[DFT (r2SCAN)] Rh5AgGa4 (P4/mmm): imaginary part of the interband dielectric function at 3 eV = 13, imaginary part of the interband dielectric function at 5 eV = 5.0